DFT results

Task: estimate the r²SCAN result for the neutral Al<sub>Sb</sub> defect (site 3 of 4) in trigonal In<sub>2</sub>AlAsSb<sub>2</sub> in P3m1, #156 (36-atom supercell, elemental reference states).
Answer: defect formation energy 2.42 eV

Task: estimate the r²SCAN result for the neutral Au<sub>Pd</sub> defect in rhombohedral Pd<sub>6</sub>AuIn<sub>8</sub> in R-3, #148 (30-atom supercell, elemental reference states).
Answer: defect formation energy 0.58 eV

Q: What does LDA give for the neutral Se<sub>Ga</sub> defect (site 3 of 4) in monoclinic In<sub>4</sub>Ga<sub>4</sub>SeTe<sub>7</sub> in Pm, #6 (32-atom supercell, elemental reference states) (remark: doubtful: it includes the strain energy of another functional's geometry)?
A: The defect formation energy is 1.48 eV.

Q: What does GGA-PBEsol give for a neutral Si vacancy in ScZrSi in P4/nmm (24-atom cell, from the pure elements)?
A: The defect formation energy is 3.20 eV.

Q: What does r2SCAN+rVV10 give for the neutral O<sub>i</sub> defect in bcc elemental chromium (32-atom supercell, elemental reference states) (remark: doubtful: it includes the strain energy of another functional's geometry)?
A: The defect formation energy is -0.26 eV.

Q: What does vdW-DF3-opt1 give for the neutral I<sub>i</sub> defect in trigonal hafnium(III) iodide in P-31m, #162 (I-rich case, periodic cell with 24 atoms) (remark: doubtful: it includes the strain energy of another functional's geometry)?
A: The defect formation energy is 0.27 eV.

Q: What does PET-OMat-S (machine-learned potential) give for the neutral V<sub>Y</sub> defect (14-fold site) in hexagonal Y<sub>8</sub>Ru in P-62m, #189 (Y-rich case, periodic cell with 27 atoms)?
A: The defect formation energy is 2.35 eV.

Q: What does LDA give for the neutral V<sub>O</sub> defect (next to 1 Al and 3 Ga) in cubic CuGa<sub>4</sub>AlO<sub>8</sub> in F-43m, #216 (28-atom supercell, elemental reference states) (remark: doubtful: it includes the strain energy of another functional's geometry)?
A: The defect formation energy is 6.06 eV.

Q: What does optB88-vdW give for a neutral As-on-S antisite (site 1 of 2) in Y6BiAs2S3 in P-1 (36-atom cell, from the pure elements) (remark: doubtful: it includes the strain energy of another functional's geometry)?
A: The defect formation energy is 1.22 eV.

Q: What does vdW-DF2 give for a neutral Hf interstitial in Sc2Hf2Zr in R-3m (35-atom cell, from the pure elements) (remark: doubtful: it includes the strain energy of another functional's geometry)?
A: The defect formation energy is 3.00 eV.

Q: What does r²SCAN give for a neutral O vacancy (next to 1 Cu and 3 Ga) in Cu2InGaO4 in P-3m1 (32-atom cell, from the pure elements)?
A: The defect formation energy is 4.86 eV.

Task: estimate the MACE-MPA-0 (machine-learned potential) result for the neutral Te<sub>i</sub> defect in trigonal Cd<sub>5</sub>HgSeTe<sub>5</sub> in P3m1, #156 (36-atom supercell, elemental reference states).
Answer: defect formation energy 1.02 eV